Simulation summary

| Crystal | Space group | Theory | Calculated VBM–CBM gap [eV] |
|---|---|---|---|
| tetragonal ScNbSi | I4/mmm | HSE06 | 0.00 |